Relaxed structures from a DFT study of C on O's site next to C on O's site in HfO2 (Pca21); on the O site with 4 Hf at a mean 2.18 Å and the O site with 4 Hf at a mean 2.18 Å

They can include metastable forms, forms that only their symmetry keeps from distorting, and reference structures, such as a clean host or a free molecule. Many lattices were held, and may come from another functional. Learned potentials proposed many of the starting structures, and made any amorphous part.

A supercell with the defect (2 C, 48 Hf and 94 O atoms, charge -1, net moment 1 μB), relaxed in HSE06:
144
Lattice="-5.2461 -10.0602 5.0588 -5.2461 5.0301 -10.1176 5.2461 -5.0301 -10.1176" pbc="T T T"
Hf -0.145 -1.135 -17.563
O -1.405 -4.86 -16.434
O -1.507 0.176 -16.422
O -0.75 -2.217 -15.845
Hf 0.195 -3.88 -15.159
Hf -2.513 -1.181 -15.174
Hf -2.444 -6.217 -15.15
O -3.843 -5.205 -13.924
O -1.217 -4.866 -13.906
O -3.892 -0.195 -13.907
O -1.366 0.201 -13.888
O -4.538 -7.854 -13.366
O -4.554 -2.859 -13.376
O -1.95 -2.175 -13.368
O -1.918 -7.228 -13.34
O 0.684 -2.922 -13.323
Hf -5.431 -6.163 -12.68
Hf -0.198 -1.176 -12.747
Hf -0.176 -6.221 -12.63
Hf -2.808 -3.859 -12.64
Hf 2.44 -3.882 -12.632
Hf -2.834 1.185 -12.634
Hf -2.835 -8.865 -12.482
O -1.317 -9.875 -11.398
O -4.046 -5.174 -11.399
O 1.212 -5.233 -11.37
O -1.408 -4.837 -11.383
O 3.837 -4.846 -11.36
O -4.02 -0.171 -11.379
O -1.388 0.203 -11.403
O -6.009 -7.08 -10.922
C -4.055 -10.323 -10.826
O -3.399 -7.777 -10.84
O -0.711 -7.211 -10.829
O 1.928 -2.88 -10.821
O -3.324 -2.847 -10.835
O -0.694 -2.159 -10.84
O -5.924 -2.139 -10.818
O -3.324 2.186 -10.807
Hf -2.261 -11.357 -10.136
Hf 0.213 -8.892 -10.125
Hf -2.452 -6.184 -10.108
Hf 2.817 -6.205 -10.069
Hf -5.077 -3.842 -10.121
Hf 0.17 -3.847 -10.126
Hf -2.428 -1.158 -10.133
Hf -5.06 1.187 -10.076
Hf -5.315 -8.739 -9.986
C -3.934 -10.271 -9.356
O -1.131 -9.92 -8.871
O -3.846 -5.213 -8.852
O -6.476 -4.832 -8.864
O -3.831 -0.188 -8.854
O -1.209 0.2 -8.876
O 1.408 -5.217 -8.845
O -1.214 -4.835 -8.847
O 4.041 -4.828 -8.813
O -6.446 0.186 -8.845
O -7.134 -7.23 -8.381
O 0.724 -7.887 -8.31
O -1.916 -7.231 -8.334
O 3.353 -7.192 -8.27
O -4.544 -2.866 -8.292
O 0.691 -2.863 -8.309
O -7.159 -2.176 -8.298
O -1.924 -2.164 -8.317
O -1.879 -12.268 -8.238
O -4.571 -7.856 -8.225
O -4.531 2.18 -8.247
Hf -2.832 -8.975 -7.763
Hf -0.138 -11.244 -7.564
Hf 2.472 -8.885 -7.581
Hf -5.444 -6.165 -7.559
Hf -0.189 -6.217 -7.592
Hf -2.8 -3.85 -7.579
Hf -8.048 -3.846 -7.569
Hf 2.433 -3.837 -7.593
Hf -5.417 -1.178 -7.579
Hf -0.187 -1.171 -7.618
Hf -2.789 1.163 -7.573
O -4.012 -10.277 -6.478
O -1.409 -9.874 -6.378
O 1.228 -10.252 -6.321
O -9.281 -5.219 -6.254
O -4.047 -5.213 -6.32
O 1.166 -5.209 -6.323
O -1.437 -4.86 -6.327
O -6.672 -4.84 -6.32
O -4.024 -0.235 -6.326
O -1.383 0.157 -6.338
O -3.325 -7.92 -5.81
O 1.891 -7.895 -5.792
O -5.978 -7.182 -5.759
O -0.707 -7.195 -5.776
O -8.578 -2.855 -5.781
O -3.32 -2.87 -5.762
O 1.91 -2.852 -5.769
O -5.952 -2.181 -5.764
O -0.711 -2.182 -5.799
O -0.683 -12.224 -5.746
O -3.254 2.031 -5.707
Hf -2.448 -11.23 -5.109
Hf -5.052 -8.892 -5.133
Hf 0.16 -8.887 -5.082
Hf -2.468 -6.242 -5.076
Hf 0.151 -3.855 -5.058
Hf -2.441 -1.177 -5.057
Hf 0.175 -13.904 -4.995
Hf -7.7 -6.184 -4.99
Hf -5.075 -3.855 -5.035
O -3.855 -10.259 -3.87
O -1.238 -9.855 -3.836
O -3.823 -5.221 -3.802
O -6.439 -4.864 -3.808
O -1.228 -4.836 -3.797
O -3.838 -0.231 -3.786
O -1.205 0.176 -3.793
O -9.078 -5.207 -3.637
O -1.935 -12.211 -3.276
O -4.517 -7.888 -3.315
O -7.155 -7.198 -3.204
O -1.914 -7.19 -3.245
O -4.532 -2.878 -3.227
O 0.699 -2.851 -3.235
O -1.902 -2.17 -3.242
Hf -2.803 -8.881 -2.57
Hf -5.375 -6.2 -2.568
Hf -0.174 -6.193 -2.528
Hf -2.773 -3.864 -2.528
Hf -0.178 -1.168 -2.492
O -4.015 -10.263 -1.3
O -1.405 -9.8 -1.298
O -3.983 -5.237 -1.273
O -1.387 -4.831 -1.261
O -5.814 -7.281 -0.802
O -3.279 -7.922 -0.722
O -3.303 -2.859 -0.709
O -0.699 -2.172 -0.699
Hf -2.461 -11.191 -0.03
Hf -5.036 -8.933 0.001
Hf -2.436 -6.215 -0.002
O -3.836 -10.265 1.29
O -3.798 -5.218 1.263
O -4.52 -7.897 1.792
